Calculated properties

- Ti2CN (space group R-3m, #166), neutral Ti vacancy, 28-atom supercell: LDA density of states within about 0.4 eV of the Fermi level 0.217 states/eV per atom